First-principles data

1. monoclinic Mg5In6 (C2/m): r2SCAN meta-GGA colour CIELAB (L*) 93, colour CIELAB (a*) 0.00, colour CIELAB (b*) -1, colour CIELAB (C*) 1
2. orthorhombic Y3SbS (Cmcm): r2SCAN+rVV10 net spin moment (with spin-orbit coupling) 0.44 μB per formula unit